Computed values

| formula | space group | method | bulk modulus [GPa] |
|---|---|---|---|
| Al2PAs | P2_1/m, No. 11 | PBEsol | 71 |
| Hf2SSe2Te | P3m1 | HSE06+D3(BJ) | 40 |
| V3C2 | R-3c, No. 167 | MACE-MPA-0 (machine-learned potential) | 300 |
| Al4In2Sb3As3 | P3m1, No. 156 | PBEsol | 55 |
| RhRuMgSi | F-43m, No. 216 | SevenNet-0 (machine-learned potential) | 212 |
| Ta4TiCN4 | P3m1 | PBEsol | 327 |
| ScGaAg2S4 | I-4, No. 82 | PET-OMAD-S (machine-learned potential) | 66 |
| Mo3WC4 | P-6m2, No. 187 | PET-OMAD-S (machine-learned potential) | 334 |
| Bi2Zn3Ca3SbH3 | R3, No. 146 | PET-MAD-S 1.6+D3(BJ) (machine-learned potential) | 47 |
| ZnPdRhLi | F-43m, No. 216 | PBEsol | 143 |
| Ni2CoSc3 | P4/mmm, No. 123 | PBEsol | 121 |
| LiSrP | Cmcm | PBEsol | 48 |
| Cd3Ti4 | P6/mmm, No. 191 | PBEsol | 108 |
| SnHfSc | P4/nmm, No. 129 | HSE06 | 89 |
| Cs4AuCl3 | Pm-3m | MACE-MPA-0 (machine-learned potential) | 12 |
| NiRhTa | P6_3/mmc, No. 194 | PET-OMat-S (machine-learned potential) | 241 |